{"compound": "HgNi2Co", "space_group": "P4/mmm", "method": "PET-OMat-S (machine-learned potential)", "volume [Å³ per atom]": 13}